Simulation summary

We ran DFT-PBEsol on a β-BaZn₂As₂(101) slab (3.9 Å thick film) and found that its conduction band minimum below the vacuum level is 3.41 eV.
When a corundum-type In₂O₃(0001) slab (9.7 Å thick film) is calculated with DFT-PBEsol, the conduction band minimum below the vacuum level is 5.17 eV. As measured, In2O3 (Ia-3) has an electron affinity of 4.5 eV.
We ran HSE06@PBE on a BeZn₂S₃(11-20) slab (space group P3m1) (3.7 Å thick film) and found that its conduction band minimum below the vacuum level is 2.63 eV.
We ran DFT-PBE on an InGa₂Sb₃(010) slab (space group Imm2) (20.2 Å thick film) and found that its conduction band minimum below the vacuum level is 4.22 eV.
We ran DFT (LDA) on a nanosheet of FeC₂N₂Te₂ (space group C2/m) (1 monolayer) and found that its conduction band minimum below the vacuum level is 3.51 eV.
We ran revPBE on the (10-10) surface of lonsdaleite (C) (space group P63/mmc) (17.4 Å film, hydrogen-capped) and found that its conduction band minimum below the vacuum level is 0.88 eV.
We ran DFT-r2SCAN on a ScZnInO₄(11-20) slab (space group R3m) (6.8 Å thick film) and found that its conduction band minimum below the vacuum level is 3.32 eV.
When a wurtzite MgSe(10-10) slab (space group P6₃mc) (14.6 Å thick film) is calculated with PBEsol+D3, the conduction band minimum below the vacuum level is 3.70 eV.
We ran SCAN on a θ-Al₂O₃(100) slab (space group C2/m) (17.4 Å thick film) and found that its conduction band minimum below the vacuum level is 2.26 eV. Experiment gives Al2O3 (amorphous) an electron affinity of 3 eV.
We ran RPBE on a 2H-SiGe(11-20) slab (3.9 Å slab, dangling bonds saturated with H) and found that its conduction band minimum below the vacuum level is 2.36 eV.
We ran optB88-vdW on a GeSi₂(100) slab (space group C2/m) (5.8 Å slab, dangling bonds saturated with H) and found that its conduction band minimum below the vacuum level is 3.45 eV.
When a HfSnO₄(100) slab (space group Cmmm) (6.8 Å thick film) is calculated with PW91, the conduction band minimum below the vacuum level is 5.89 eV.
When the (11-20) surface of SnSi5 (space group P3m1) (6.0 Å film, hydrogen-capped) is calculated with DFT-PBEsol, the conduction band minimum below the vacuum level is 3.43 eV.
We ran WC on a GaAl₂Sb₃(11-20) slab (space group P3m1) (6.5 Å thick film) and found that its conduction band minimum below the vacuum level is 4.67 eV.
When a CdHgTe₂(11-20) slab (space group R3m) (4.7 Å thick film) is calculated with DFT (LDA), the conduction band minimum below the vacuum level is 3.41 eV.
When a CaAl₂Ge₂(11-20) slab (space group P-3m1) (4.2 Å thick film) is calculated with revPBE+D3(BJ), the conduction band minimum below the vacuum level is 3.49 eV.
We ran WC on the (100) surface of LaAlO3 (space group I4/mcm) (8.1 Å film) and found that its conduction band minimum below the vacuum level is 2.32 eV.
We ran PBE+D3(BJ) on a KF(110) slab (space group Fm-3m) (16.9 Å thick film) and found that its conduction band minimum below the vacuum level is 0.90 eV.
We ran DFT-r2SCAN on an Al₃PAs₂(100) slab (space group I-4m2) (10.0 Å thick film) and found that its conduction band minimum below the vacuum level is 4.49 eV.
When a SnGeS₂(010) slab (space group Cm) (7.9 Å thick film) is calculated with DFT (LDA), the conduction band minimum below the vacuum level is 4.02 eV.
We ran HSEsol on a sheet of tetradymite-type Sb2SeTe2 (space group R-3m) (3 layers) and found that its conduction band minimum below the vacuum level is 4.46 eV.
We ran HSE06@PBE on a wurtzite MgO(11-20) slab (6.6 Å thick film) and found that its conduction band minimum below the vacuum level is 2.32 eV. Experiment gives MgO (Fm-3m) an electron affinity of 1 eV.
When a ZrTiO₄(100) slab (space group P2₁) (14.5 Å thick film) is calculated with DFT (LDA), the conduction band minimum below the vacuum level is 5.09 eV.
We ran revPBE on the (10-10) surface of wurtzite AlAs (space group P63mc) (14.0 Å film) and found that its conduction band minimum below the vacuum level is 3.53 eV. As measured, AlAs (F-43m) has an electron affinity of 3.56 eV.